Calculated properties

crystal & symmetry & case & theory & remark & result \\
\hline
hydroxylated m-HfO$_{2}$($\bar{1}$11) with 2.3 terminal OH, 2.3 bridging OH and 2.3 H$_{2}$O per nm² & - & N atom (in C6H19HfN3; bonded to H, 2 C and Hf; donating an H bond to O) of reacted Hf(NMe2)4 (split into C6H19HfN3 (with H from the slab, on Hf and O) and C2H7N (with H from the slab, with no bond to the surface)), at a coverage of 0.76/nm² & PBEsol ΔSCF on r²SCAN+rVV10 geometries & not checked against measurements; other products may be lower & N 1s ΔBE (ref.: N bound to 2 C and 1 Hf in gaseous Hf[N(CH3)2]4) 1.78 eV \\
O monovacancy close to the am-Al$_{2}$O$_{3}$/beta-Ga$_{2}$O$_{3}$($\bar{2}$01) heterointerface & - & d = 3.4 Å from interface 1 into a-Al$_{2}$O$_{3}$, local coordination 3 × Al & hybrid DFT (HSE06) & one site in one model & total spin magnetization in charge state +2 0.00 Bohr magnetons; minimum Al–Al distance across the vacancy (q = +2) 3.46 Å \\
rutile SnO2 & P42/mnm & Ga on Sn's site next to interstitial H, charge +1, spin 1/2, about C1 symmetry, nucleus: Ga with 6 O at 1.88 to 2.25 Å, part of the defect, 2.25 Å from the atom with the most spin & DD-PBE0 on HSE06 geometries & the isotropic part lacks core polarization & Fermi contact term for ⁶⁹Ga -18.3 MHz; dipolar hyperfine coupling T(⁶⁹Ga) (A∥ = A$_{iso}$ + 2T) 0.36 MHz \\
CH$_{3}$C on Al/Cu-terminated η2-CuAl(001) (axis setting b < c < a) & - & - & rev-vdW-DF2 & - & shortest adsorbate-to-substrate C–Al bond distance 1.95 Å; shortest adsorbate-to-substrate C–Cu bond distance 2.20 Å; C–C bond length in the adsorbate 1.53 Å; d_C–H of the adsorbed species 1.10 Å \\
HZO & Pc & N substituting for O, on the O sublattice with 2 Hf and 1 Zr neighbours, average bond length 2.11 Å, total magnetization 1 μB for q = +2 and 0 μB for q = +1, in a metastable structure at q = +1 & DD-r²SCAN & such barriers missed their lab check, and real ones can be far lower & classical barrier for electron capture at charge state +2 (configuration-coordinate diagram) 1.56 eV; Marcus activation energy for electron capture by the defect in charge state +2 1.21 eV \\
gaseous Ni(acac)I & - & acac: acetylacetonate & PBE0-D3(BJ)//ωB97X-D3(BJ) & the singlet is spin-contaminated, so the true gap may be twice this & singlet energy relative to the triplet 37.8 kJ mol⁻¹ \\
silicon & Fd$\bar{3}$m & undissociated screw dislocation with interstitial Au at its core,, Burgers vector 1/2⟨110⟩, line along ⟨110⟩, core structure: glide set, reconstructed with a double period, one defect per 15.4 Å of line & DFT (r2SCAN) & this method missed its lab check & binding energy to the dislocation (positive = attractive) at a Fermi level 0.21 eV above the VBM 2.15 eV; binding energy to the dislocation (positive = attractive) at a Fermi level 0.57 eV above the VBM 2.34 eV \\
bixbyite indium sesquioxide & Ia$\bar{3}$ & Ni substituting for In, site In (S$_{6}$), q = -1, 2 unpaired electrons, free-carrier scattering off & r²SCAN + T-matrix and Boltzmann transport & this method missed its lab check on dopants that give free carriers; the defect's scattering is probably a little low; leaves out scattering by the defect's spin or reorientation & k$_{L}$ (300 K, defect conc. 1e17 cm⁻³) 13.4 W m⁻¹ K⁻¹; κ$_{lat}$(300 K) at a defect concentration of 1×10¹⁸ cm⁻³ 13.4 W m⁻¹ K⁻¹; phonon thermal conductivity at 300 K and a defect density of 1 × 10¹⁹ cm⁻³ 13.4 W m⁻¹ K⁻¹; κ$_{L}$ at 300 K with 1 × 10²⁰ defects/cm³ 12.9 W m⁻¹ K⁻¹; k$_{L}$ (300 K, defect conc. 1e21 cm⁻³) 10.5 W m⁻¹ K⁻¹ \\